Relaxed structures from a DFT study of these cases:
- an O vacancy with 2 N in place of 2 O beside it near the interface of Al2O3 on cation-terminated In0.5Ga0.5As(001)
- an O vacancy near the interface of Al2O3 on cation-terminated In0.5Ga0.5As(001)

They can include metastable forms and reference structures, such as a clean host or a free molecule. Learned potentials proposed many of the starting structures, and made any amorphous part.

A periodic cell (Al58As48Ga28H2In28N2O95, charge -1, net moment 1 μB), relaxed in r2SCAN:
261
Lattice="11.849 0 0 0 11.7451 0 0.4268 0.5867 31.418" pbc="T T T"
In 6.545 5.616 0.038
In 0.484 0.094 0.106
Ga 9.088 3.1 0.074
O 7.909 10.621 0.11
Ga 2.679 3.29 0.237
In 11.44 6.611 0.301
In 6.151 0.072 0.433
Ga 8.988 9.288 0.842
Ga 2.939 9.181 0.898
As 4.4 4.733 1.52
As 10.269 4.691 1.646
As 7.665 1.809 1.667
As 1.713 1.672 1.842
As 1.572 7.474 1.85
As 7.561 7.475 1.75
As 10.566 10.773 1.905
As 4.469 10.644 2.021
In 0.083 3.235 3.134
In 5.957 3.282 3.1
Ga 9.054 0.378 3.248
Ga 3.141 6.089 3.208
Ga 8.922 6.081 3.247
In 6.047 8.979 3.309
Ga 3.053 0.362 3.415
In 0.115 9.123 3.351
As 4.506 1.81 4.741
As 10.356 1.852 4.726
As 1.73 4.645 4.651
As 7.565 4.647 4.705
As 4.379 7.602 4.743
As 10.335 7.572 4.694
As 7.682 10.554 4.652
As 1.731 10.564 4.809
In 0.146 6.142 6.15
In 0.095 0.335 6.195
In 6.089 0.267 6.171
Ga 3.09 3.237 6.189
Ga 8.981 3.252 6.203
In 6.031 6.161 6.2
Ga 9.011 9.087 6.166
Ga 3.079 9.099 6.251
As 10.381 4.702 7.647
As 10.365 10.565 7.633
As 1.726 1.779 7.659
As 7.657 1.759 7.657
As 4.442 4.693 7.663
As 1.706 7.619 7.663
As 7.638 7.649 7.651
As 4.475 10.571 7.661
Ga 3.102 0.304 9.123
Ga 9.022 0.292 9.126
In 6.073 3.247 9.135
Ga 3.091 6.166 9.124
Ga 9.031 6.184 9.118
In 11.954 9.103 9.129
In 0.123 3.237 9.156
In 6.05 9.106 9.165
As 10.384 1.743 10.609
As 4.49 1.766 10.577
As 1.722 4.74 10.593
As 7.671 4.733 10.597
As 4.468 7.589 10.604
As 10.375 7.633 10.611
As 1.72 10.573 10.566
As 7.656 10.592 10.595
Ga 3.139 3.279 12.004
Ga 3.068 9.071 12.014
In 11.975 0.259 12.1
In 6.111 0.35 12.098
Ga 9.036 3.255 12.073
In 6.112 6.195 12.145
In 11.997 6.197 12.122
Ga 8.984 9.098 12.07
As 1.782 1.808 13.41
As 4.479 10.52 13.402
As 4.507 4.675 13.543
As 10.342 10.523 13.536
As 7.693 1.829 13.582
As 10.399 4.708 13.556
As 1.728 7.695 13.589
As 7.662 7.707 13.632
Ga 3.134 12.018 14.774
Ga 9.063 0.307 15.027
In 0.218 3.223 14.955
Ga 3.191 6.22 14.972
In 6.063 3.23 15.136
Ga 9.035 6.163 15.07
In 11.831 9.035 15.108
In 6.015 9.23 15.092
As 1.643 10.733 16.238
As 4.544 1.461 16.377
As 10.575 1.671 16.402
As 1.872 4.691 16.367
As 7.638 4.779 16.546
As 7.517 10.863 16.547
As 4.514 7.629 16.557
As 10.348 7.546 16.7
Ga 2.772 9.034 17.547
Ga 3.082 2.918 17.598
Ga 9.303 3.315 17.693
Ga 8.477 8.945 17.838
In 6.767 6.947 17.907
In 0.37 6.042 18.01
In 0.512 0.525 18.07
O 1.466 7.838 18.225
H 10.328 4.36 18.338
In 5.799 11.993 18.501
O 1.583 2.282 18.591
O 8.45 2.095 18.706
O 4.359 3.351 18.877
O 2.417 10.028 19.157
N 8.533 10.171 19.288
O 3.853 0.796 19.604
O 3.521 5.923 19.595
Al 4.856 4.85 19.663
Al 1.136 8.723 19.708
N 5.419 10.28 19.709
O 0.757 4.816 19.773
O 6.207 6.041 19.764
O 11.364 9.429 19.882
O 11.559 11.899 19.96
Al 1.197 3.138 20.066
Al 3.709 10.825 20.125
Al 10.14 10.755 20.102
Al 8.308 1.784 20.364
O 6.553 1.461 20.535
Al 4.355 2.279 20.496
Al 7.006 10.021 20.53
O 11.885 7.227 20.58
O 11.509 2.646 20.817
O 5.361 3.806 21.034
Al 3.185 6.825 20.976
O 2.34 8.327 21.008
O 9.467 0.62 21.147
O 2.704 3.142 21.114
Al 0.475 5.717 21.235
O 8.64 3.326 21.348
O 7.179 8.361 21.334
Al 6.245 6.84 21.357
Al 10.941 8.502 21.425
Al 11.415 0.953 21.623
O 9.552 9.753 21.558
Al 10.357 3.429 21.929
Al 6.92 3.816 21.881
O 3.049 10.712 21.859
O 4.598 6.956 22.022
O 7.252 11.142 21.96
O 4.43 1.252 22.082
O 2.118 5.764 22.05
O 10.991 5.055 22.227
Al 6.146 0.817 22.271
O 1.268 1.082 22.32
O 6.988 5.544 22.363
O 9.853 7.477 22.49
Al 2.149 9.284 22.516
Al 2.839 4.159 22.557
Al 8.45 8.602 22.62
O 0.332 9.107 22.575
Al 2.929 0.542 22.701
Al 9.034 11.319 22.741
O 6.714 2.495 23.004
O 10.931 11.492 23.007
O 10.959 2.372 23.227
O 4.171 4.732 23.549
Al 10.265 6.117 23.517
O 1.467 3.795 23.655
Al 3.808 6.582 23.723
O 2.896 8.127 23.686
Al 1.002 2.071 23.795
O 8.691 9.911 23.848
O 8.836 1.023 23.852
O 7.58 7.691 23.943
Al 11.82 10.27 23.882
Al 7.275 5.992 24.065
O 8.96 5.183 24.239
O 1.757 10.321 24.194
O 6.163 12.147 24.248
O 2.788 1.39 24.281
Al 7.33 1.693 24.415
O 11.736 6.419 24.482
Al 10.258 1.613 24.845
Al 1.115 5.149 24.792
O 5.239 6.736 24.756
O 12.051 1.391 25.196
Al 4.973 4.725 25.202
O 6.758 4.712 25.164
O 2.657 5.85 25.23
Al 8.179 8.913 25.202
Al 2.397 8.978 25.159
O 11.036 9.559 25.296
O 6.342 9.523 25.422
O 9.481 7.55 25.605
Al 8.511 4.087 25.677
Al 3.684 1.487 25.818
O 10.215 3.311 25.783
Al 11.396 7.79 25.778
Al 6.057 11.232 25.758
O 7.821 2.441 25.892
O 4.57 3.076 25.915
Al 5.391 8.126 25.898
O 9.728 12.206 26.244
O 0.993 4.297 26.34
O 1.254 8.273 26.281
O 3.731 8.702 26.273
O 4.557 11.818 26.449
Al 10.267 10.489 26.731
Al 0.726 1.016 26.806
O 8.584 9.667 26.783
O 4.51 5.365 26.923
Al 2.61 5.065 27.027
O 2.379 1.474 27.066
Al 11.378 3.623 27.104
O 11.131 6.527 27.089
Al 9.367 6.607 27.087
O 6.55 7.439 27.099
O 12.083 11.158 27.106
O 8.662 5.015 27.22
O 6.925 12.011 27.156
Al 8.425 1.256 27.303
Al 2.605 8.049 27.648
Al 4.84 3.652 27.703
O 11.538 2.018 27.862
O 1.916 6.4 28.007
Al 7.615 8.794 28.092
O 3.088 3.767 28.198
Al 5.567 6.319 28.162
O 10.832 9.395 28.221
Al 5.428 12.082 28.311
O 4.907 2.063 28.403
O 8.615 2.64 28.441
O 6.215 4.608 28.495
Al 12.104 6.153 28.479
O 8.853 7.415 28.507
O 4.149 7.524 28.491
O 6.055 9.676 28.486
Al 12.227 10.35 28.633
Al 3.075 1.91 28.711
Al 7.949 4.204 28.706
O 11.716 4.444 28.705
O 1.972 9.483 28.732
O 9.256 12.035 28.79
O 3.718 11.863 29.092
Al 10.646 1.277 29.242
Al 9.996 8.437 29.481
Al 5.194 8.541 29.48
O 8.449 9.478 29.553
O 11.436 7.144 29.707
O 6.208 7.103 29.766
Al 3.043 10.458 29.783
Al 8.088 11.149 29.77
O 11.779 11.683 29.762
O 6.529 12.018 29.803
O 1.714 2.07 29.886
Al 0.636 3.479 30.015
O 8.32 4.718 30.416
O 10.88 2.605 30.541
O 4.195 9.378 30.625
H 4.136 3.229 30.675
O 1.496 4.596 31.05
O 10.482 8.812 31.188
O 2.18 10.792 31.274

A periodic cell (Al58As48Ga28H2In28N2O95, charge +1, net moment 1 μB), relaxed in r2SCAN:
261
Lattice="11.849 0 0 0 11.7451 0 0.4268 0.5867 31.418" pbc="T T T"
In 6.551 5.617 0.037
In 0.476 0.093 0.09
Ga 9.101 3.112 0.099
O 7.912 10.606 0.126
Ga 2.682 3.293 0.236
In 11.449 6.606 0.299
In 6.159 0.064 0.45
Ga 2.934 9.173 0.883
Ga 9.001 9.28 0.854
As 4.406 4.729 1.512
As 7.67 1.805 1.67
As 10.278 4.696 1.658
As 7.567 7.467 1.747
As 1.713 1.662 1.831
As 1.576 7.465 1.845
As 10.573 10.773 1.903
As 4.461 10.632 2.013
In 0.086 3.221 3.119
In 5.952 3.272 3.084
Ga 9.055 0.37 3.235
Ga 3.144 6.078 3.19
Ga 8.918 6.073 3.244
In 6.041 8.965 3.287
In 0.116 9.114 3.334
Ga 3.047 0.351 3.4
As 1.733 4.632 4.632
As 7.681 10.539 4.629
As 4.5 1.801 4.726
As 10.353 1.843 4.715
As 7.558 4.633 4.694
As 4.377 7.591 4.73
As 10.331 7.57 4.683
As 1.727 10.552 4.797
In 6.088 0.251 6.128
In 0.147 6.13 6.107
Ga 9.003 9.08 6.14
In 0.087 0.321 6.166
Ga 3.082 3.223 6.163
Ga 8.97 3.239 6.177
In 6.022 6.145 6.173
Ga 3.074 9.083 6.222
As 7.646 1.738 7.633
As 1.715 1.766 7.638
As 4.431 4.68 7.646
As 10.382 4.69 7.608
As 1.697 7.602 7.637
As 7.629 7.635 7.626
As 4.472 10.561 7.625
As 10.356 10.559 7.618
Ga 3.098 0.285 9.068
Ga 9.015 0.285 9.094
In 6.051 3.215 9.091
In 11.952 3.221 9.113
Ga 3.066 6.142 9.087
Ga 9.036 6.171 9.053
In 6.029 9.087 9.114
In 11.949 9.089 9.084
As 7.693 4.693 10.524
As 1.724 10.56 10.524
As 4.453 1.749 10.553
As 10.378 1.734 10.6
As 1.697 4.714 10.573
As 4.435 7.579 10.567
As 10.377 7.607 10.57
As 7.639 10.571 10.554
In 0.173 0.273 12.043
In 6.088 0.329 12.027
Ga 3.083 3.234 11.978
Ga 9.032 3.257 12.038
In 6.104 6.139 11.997
Ga 3.037 9.053 11.972
Ga 8.995 9.09 11.983
In 11.979 6.171 12.085
As 4.497 4.674 13.434
As 4.437 10.522 13.364
As 10.388 10.499 13.443
As 1.718 1.833 13.478
As 7.651 1.833 13.53
As 7.657 7.634 13.497
As 10.383 4.708 13.57
As 1.667 7.706 13.582
Ga 9.138 0.338 14.826
Ga 3.09 6.135 14.842
Ga 3.066 11.977 14.761
In 6.059 9.164 14.88
Ga 9.04 6.231 15.013
In 5.919 3.175 15.05
In 12.016 3.298 15.079
In 11.705 8.965 15.124
As 1.532 10.719 16.215
As 2.24 4.377 16.268
As 7.696 10.702 16.265
As 4.645 1.254 16.351
As 10.48 1.639 16.434
As 7.678 4.605 16.416
As 4.455 7.723 16.404
As 10.357 7.366 16.816
Ga 2.773 9.148 17.538
In 6.277 6.375 17.642
Ga 8.972 9.188 17.641
Ga 8.996 2.964 17.82
In 0.415 0.496 18.095
Ga 3.369 2.088 18.142
In 1.651 5.791 18.238
O 1.552 7.854 18.222
In 6.319 11.852 18.19
O 7.987 1.638 18.723
O 1.568 2.197 18.656
H 9.75 3.815 18.88
O 4.48 3.307 18.993
O 2.477 10.087 19.148
N 8.569 10.128 19.218
O 3.78 0.938 19.646
O 3.406 5.931 19.597
N 5.526 10.493 19.62
O 6.091 6.017 19.723
Al 1.142 8.701 19.72
O 0.823 4.724 19.849
Al 4.748 4.809 19.817
O 11.354 9.393 19.836
O 11.566 11.865 20.017
Al 10.15 10.745 20.141
Al 3.779 10.931 20.08
Al 1.221 3.035 20.171
Al 8.2 1.714 20.471
Al 7.031 10.04 20.527
O 11.989 7.229 20.629
Al 4.519 2.264 20.689
O 11.492 2.609 20.841
O 6.47 1.808 20.887
O 2.397 8.358 20.976
O 9.443 0.592 21.14
Al 3.168 6.838 21.069
O 2.727 3.105 21.184
O 5.199 3.929 21.269
Al 0.476 5.685 21.266
O 7.161 8.363 21.295
O 8.625 3.258 21.369
Al 6.268 6.801 21.358
Al 10.966 8.479 21.421
O 9.538 9.723 21.526
Al 11.408 0.949 21.685
O 3.094 10.72 21.809
Al 10.338 3.407 21.948
Al 6.865 3.702 21.934
O 7.246 11.223 21.917
O 4.621 6.897 22.013
O 2.135 5.745 22.079
O 4.426 1.174 22.181
O 10.978 5.036 22.221
O 7.032 5.497 22.325
O 1.265 1.055 22.362
Al 6.138 0.846 22.488
O 9.875 7.466 22.469
O 0.36 9.152 22.534
Al 2.183 9.308 22.488
Al 2.872 4.139 22.614
Al 8.459 8.576 22.6
Al 2.905 0.478 22.776
Al 9.018 11.334 22.78
O 10.899 11.472 23.01
O 10.96 2.34 23.231
O 6.654 2.577 23.252
Al 10.275 6.114 23.522
O 4.161 4.729 23.643
O 1.466 3.798 23.679
O 2.914 8.135 23.654
Al 1.024 2.072 23.835
Al 3.79 6.564 23.816
O 8.657 9.899 23.815
O 8.819 1.047 23.877
O 7.595 7.662 23.901
Al 11.841 10.281 23.874
Al 7.31 5.958 24.037
O 1.803 10.354 24.143
O 8.987 5.16 24.227
O 2.79 1.394 24.321
O 6.216 12.111 24.312
O 11.749 6.426 24.465
Al 7.343 1.696 24.563
Al 1.117 5.158 24.819
O 5.255 6.743 24.772
Al 10.27 1.617 24.875
Al 2.421 8.995 25.136
O 12.057 1.371 25.21
Al 5.036 4.689 25.238
O 6.808 4.734 25.199
Al 8.18 8.891 25.19
O 2.635 5.905 25.251
O 11.043 9.563 25.271
O 6.358 9.496 25.418
O 9.49 7.535 25.581
Al 8.548 4.097 25.696
O 10.248 3.316 25.771
Al 11.415 7.799 25.767
Al 6.069 11.188 25.822
Al 3.697 1.48 25.862
O 4.626 3.044 25.942
Al 5.402 8.114 25.924
O 7.854 2.464 26.008
O 1.268 8.299 26.247
O 3.744 8.722 26.252
O 9.728 12.204 26.251
O 1.014 4.299 26.357
O 4.562 11.798 26.468
Al 10.276 10.488 26.736
Al 0.73 1.018 26.834
O 8.596 9.657 26.764
O 4.532 5.348 26.925
O 2.386 1.477 27.093
Al 11.39 3.632 27.119
Al 2.629 5.074 27.052
O 11.157 6.545 27.078
Al 9.392 6.611 27.084
O 6.584 7.427 27.099
O 12.086 11.154 27.099
O 8.727 5.001 27.242
O 6.935 12.017 27.178
Al 8.451 1.241 27.358
Al 2.612 8.067 27.633
Al 4.867 3.64 27.728
O 11.536 2.027 27.868
O 1.927 6.42 28.005
Al 7.631 8.785 28.088
O 3.113 3.772 28.21
Al 5.602 6.306 28.16
O 10.834 9.4 28.222
Al 5.432 12.075 28.346
O 4.919 2.056 28.432
O 4.173 7.528 28.447
O 8.745 2.626 28.513
O 6.267 4.588 28.48
Al 12.117 6.165 28.481
O 8.872 7.413 28.501
O 6.064 9.674 28.463
Al 12.218 10.37 28.645
Al 3.084 1.916 28.74
Al 8.007 4.189 28.726
O 11.729 4.457 28.712
O 1.968 9.492 28.717
O 9.253 12.004 28.794
O 3.721 11.863 29.111
Al 10.592 1.334 29.246
Al 10.006 8.434 29.487
Al 5.2 8.539 29.463
O 8.447 9.46 29.56
O 11.441 7.148 29.707
O 6.209 7.096 29.76
Al 3.037 10.452 29.778
Al 8.091 11.128 29.791
O 11.756 11.719 29.751
O 6.537 12.005 29.82
O 1.718 2.086 29.899
Al 0.639 3.494 30.032
O 8.336 4.722 30.432
O 10.89 2.627 30.567
O 4.192 9.367 30.608
H 4.14 3.232 30.675
O 1.503 4.614 31.059
O 10.493 8.813 31.191
O 2.164 10.777 31.264

A periodic cell (Al58As48Ga28H2In28N2O95, charge +1, net moment 1 μB), relaxed in r2SCAN:
261
Lattice="11.849 0 0 0 11.7451 0 0.4268 0.5867 31.418" pbc="T T T"
In 6.56 5.595 0.034
In 0.477 0.097 0.073
Ga 9.109 3.103 0.1
O 7.891 10.593 0.13
Ga 2.678 3.288 0.234
In 11.466 6.586 0.304
In 6.15 0.061 0.445
Ga 8.993 9.268 0.838
Ga 2.93 9.173 0.88
As 4.399 4.728 1.512
As 7.663 1.801 1.667
As 10.271 4.692 1.663
As 7.559 7.457 1.741
As 1.704 1.656 1.829
As 1.575 7.467 1.849
As 10.561 10.771 1.889
As 4.451 10.635 2.014
In 0.071 3.211 3.114
In 5.939 3.263 3.078
Ga 9.042 0.362 3.226
Ga 3.134 6.075 3.189
Ga 8.905 6.068 3.242
In 6.028 8.955 3.272
In 0.098 9.114 3.322
Ga 3.031 0.346 3.4
As 1.713 4.629 4.624
As 7.658 10.534 4.617
As 4.48 1.8 4.725
As 10.332 1.84 4.709
As 7.539 4.628 4.691
As 4.361 7.593 4.724
As 10.312 7.571 4.676
As 1.706 10.547 4.795
In 6.064 0.24 6.122
In 0.12 6.121 6.102
Ga 8.976 9.077 6.132
In 11.911 0.318 6.161
Ga 3.057 3.222 6.159
Ga 8.947 3.232 6.175
In 5.998 6.14 6.167
Ga 3.052 9.078 6.222
As 7.617 1.73 7.625
As 1.685 1.768 7.628
As 4.398 4.684 7.636
As 10.346 4.693 7.606
As 1.67 7.595 7.627
As 7.596 7.637 7.615
As 4.444 10.56 7.625
As 10.318 10.562 7.605
Ga 3.064 0.29 9.068
Ga 8.98 0.279 9.1
In 6.018 3.21 9.078
In 11.923 3.223 9.109
Ga 3.034 6.139 9.093
Ga 8.987 6.169 9.058
In 5.999 9.079 9.121
In 11.906 9.08 9.062
As 4.418 1.761 10.543
As 7.627 4.702 10.518
As 1.667 10.56 10.488
As 10.337 1.746 10.587
As 1.653 4.723 10.572
As 4.399 7.576 10.569
As 10.334 7.61 10.553
As 7.6 10.568 10.559
Ga 2.976 9.059 11.947
In 6.045 0.335 12.033
In 11.976 0.268 12.028
Ga 3.049 3.245 11.984
Ga 8.981 3.27 12.025
In 6.037 6.118 12.041
Ga 8.955 9.077 11.994
In 11.924 6.178 12.092
As 4.355 10.533 13.318
As 1.686 1.821 13.44
As 10.345 10.505 13.432
As 7.603 1.863 13.506
As 4.404 4.681 13.492
As 7.628 7.61 13.501
As 10.336 4.702 13.561
As 1.618 7.717 13.56
Ga 9.078 0.36 14.809
In 5.949 9.139 14.808
Ga 3.053 12.013 14.778
Ga 2.97 6.137 14.914
In 12.02 3.284 15.039
Ga 8.969 6.173 15.046
In 5.87 3.166 15.076
In 11.722 9.029 15.115
As 7.588 10.673 16.107
As 1.512 10.765 16.232
As 4.661 1.214 16.348
As 10.453 1.657 16.394
As 1.972 4.547 16.425
As 4.381 7.739 16.381
As 7.584 4.641 16.456
As 10.272 7.479 16.785
Ga 2.723 9.147 17.536
In 6.142 6.406 17.702
Ga 8.861 9.372 17.711
Ga 9.037 3.051 17.791
In 0.6 6.024 18.018
In 0.374 0.54 18.112
Ga 3.414 2.022 18.192
O 1.475 7.903 18.214
In 6.656 11.721 18.358
O 1.595 2.201 18.635
O 8.097 1.736 18.734
H 9.864 3.962 18.753
O 4.579 3.227 18.991
O 2.486 10.078 19.153
N 8.487 10.367 19.229
O 3.529 5.886 19.578
O 3.791 0.894 19.677
O 6.182 5.977 19.749
Al 1.137 8.739 19.73
N 5.555 10.427 19.668
Al 4.796 4.75 19.824
O 0.75 4.792 19.774
O 11.333 9.419 19.849
O 11.524 11.882 20.012
Al 1.248 3.121 20.107
Al 3.813 10.889 20.083
Al 10.093 10.752 20.161
Al 8.239 1.739 20.489
O 11.933 7.237 20.579
Al 7.08 10.016 20.588
Al 4.663 2.192 20.657
O 6.502 1.589 20.805
O 11.536 2.633 20.822
Al 3.198 6.806 20.977
O 2.388 8.326 20.968
O 2.742 3.166 21.133
O 9.453 0.625 21.203
O 5.348 3.847 21.234
Al 0.486 5.711 21.241
O 7.213 8.345 21.333
O 8.645 3.3 21.361
Al 6.283 6.815 21.357
Al 10.96 8.5 21.434
O 9.574 9.746 21.597
Al 11.432 0.963 21.682
O 3.117 10.7 21.814
Al 10.382 3.42 21.932
Al 6.949 3.797 22.003
O 2.133 5.759 22.042
O 4.627 6.918 21.998
O 7.28 11.147 22.01
O 4.468 1.173 22.188
O 11 5.051 22.224
O 1.296 1.063 22.348
O 7.043 5.554 22.378
Al 6.178 0.79 22.48
O 9.891 7.473 22.498
O 0.384 9.136 22.534
Al 2.208 9.283 22.484
Al 2.863 4.156 22.579
Al 2.935 0.482 22.749
Al 8.49 8.596 22.652
Al 9.063 11.323 22.816
O 10.947 11.491 23.042
O 10.986 2.348 23.218
O 6.73 2.54 23.188
Al 10.29 6.113 23.532
O 4.185 4.733 23.588
O 1.491 3.798 23.676
O 2.942 8.126 23.66
Al 1.056 2.069 23.825
Al 3.841 6.574 23.752
O 8.853 1.041 23.909
O 8.718 9.909 23.883
Al 11.871 10.27 23.878
O 7.616 7.699 23.957
Al 7.285 6.009 24.096
O 1.823 10.335 24.152
O 2.81 1.376 24.314
O 8.982 5.189 24.252
O 6.224 12.13 24.331
O 11.768 6.421 24.479
Al 7.369 1.699 24.554
O 5.297 6.738 24.749
Al 1.148 5.159 24.812
Al 10.302 1.618 24.871
Al 2.445 8.981 25.137
O 12.085 1.4 25.216
Al 5.018 4.689 25.217
O 6.799 4.712 25.19
O 2.684 5.879 25.242
Al 8.211 8.906 25.233
O 11.082 9.559 25.289
O 6.38 9.511 25.449
O 9.518 7.548 25.616
Al 8.554 4.099 25.694
O 10.256 3.319 25.769
Al 11.438 7.795 25.778
Al 6.085 11.201 25.832
Al 3.706 1.476 25.854
O 4.617 3.051 25.933
Al 5.429 8.113 25.916
O 7.859 2.465 26.015
O 1.298 8.284 26.257
O 3.772 8.71 26.253
O 9.762 12.208 26.269
O 1.031 4.307 26.357
O 4.58 11.808 26.49
Al 10.307 10.488 26.743
Al 0.747 1.027 26.837
O 8.623 9.665 26.805
O 4.556 5.355 26.922
Al 2.649 5.078 27.043
O 2.403 1.484 27.095
Al 11.406 3.639 27.11
O 11.181 6.538 27.09
Al 9.418 6.605 27.099
O 6.606 7.424 27.1
O 12.112 11.161 27.105
O 8.736 4.999 27.243
O 6.951 12.02 27.193
Al 8.471 1.236 27.353
Al 2.637 8.065 27.635
Al 4.883 3.65 27.717
O 11.555 2.038 27.873
O 1.955 6.417 28.011
Al 7.662 8.774 28.113
O 3.131 3.782 28.212
Al 5.621 6.305 28.159
O 10.866 9.399 28.236
Al 5.441 12.099 28.343
O 4.934 2.073 28.435
O 8.794 2.623 28.518
O 6.287 4.585 28.48
Al 12.146 6.163 28.485
O 8.899 7.402 28.521
O 4.194 7.53 28.458
O 6.109 9.663 28.505
Al 0.394 10.38 28.65
Al 3.098 1.931 28.737
Al 8.026 4.18 28.722
O 11.741 4.459 28.713
O 1.994 9.499 28.717
O 9.251 11.999 28.805
O 3.738 11.878 29.122
Al 10.577 1.353 29.234
Al 10.038 8.431 29.496
Al 5.22 8.532 29.48
O 8.483 9.45 29.586
O 11.474 7.146 29.714
O 11.757 11.733 29.747
O 6.225 7.083 29.768
Al 3.059 10.46 29.776
Al 8.083 11.116 29.785
O 6.539 12.015 29.822
O 1.737 2.098 29.905
Al 0.645 3.495 30.028
O 8.344 4.708 30.435
O 10.898 2.63 30.574
O 4.205 9.369 30.617
H 4.15 3.229 30.688
O 1.5 4.616 31.068
O 10.509 8.793 31.211
O 2.168 10.779 31.257
